Computed values

formula & space group & theory & formation enthalpy [eV atom⁻¹] \\
\hline
monoclinic PtPdSBr$_2$ & Cm & r2SCAN+rVV10 & -0.42 \\